With HSE06, we obtain for neutral interstitial hydrogen in SnV3Ta2 in P63/mmc (supercell of 36 atoms) a N(E) within ~0.4 eV of E_F of 0.785 states/eV per atom.
Calculations on a neutral aluminum-on-titanium antisite (next to 2 Al and 10 Ti) in AlTi7 in Fm-3m (supercell of 32 atoms) with AM05 yield a N(E) within ~0.4 eV of E_F of 1.470 states/eV per atom.